| Crystal | Space group | Method | Volume per atom [Å3/atom] |
|---|---|---|---|
| intermetallic Pt2Ga2Al | P-3m1, #164 | r²SCAN | 16.2 |